DFT results

| Crystal | Symmetry | Method | Result |
|---|---|---|---|
| Mg6ZrS8 | Fm-3m | DFT (PBEsol) | bulk modulus B$_{0}$ 67 GPa |
| BaSWO$_{6}$ | P3, trigonal | rMS-RPBEl | enthalpy of formation -1.90 eV atom⁻¹ |